DFT results

With PBE0-D3(BJ)/SMD//B3LYP-D4, we obtain for the aqueous cleavage of the Si-H bond of Si-H at a corner of a ten-atom cage cut from silicon and capped with H, as on a (111) face (a cluster model of silicon) by F⁻ (3 further explicit waters, etchant at 1 mol/L, associative path) (remark: this method missed its lab check) a Gibbs energy of the reactant complex relative to the separated reactants (25 °C) of 32.1 kJ/mol, a Gibbs energy of the first transition state relative to the separated reactants (Si-F forms, 25 °C) of 64.1 kJ/mol, a Gibbs energy of the first intermediate relative to the separated reactants (adduct, 25 °C) of 57.8 kJ/mol, a Gibbs energy of the second transition state relative to the separated reactants (Si-H breaks, 25 °C) of 135.9 kJ/mol, a Gibbs energy of the second intermediate relative to the separated reactants (with the bond broken and a new group on the center, 25 °C) of 136.4 kJ/mol and a Gibbs energy of the third transition state relative to the separated reactants (2 H transfers, 25 °C) of 139.3 kJ/mol.
With DFT (r2SCAN), we obtain for Re at a substitutional site (Re_Ir) in fcc iridium (remark: the same calculation in PBEsol missed its lab check) an isotropic principal value of the elastic dipole (positive if it expands the crystal) of 0.7 eV.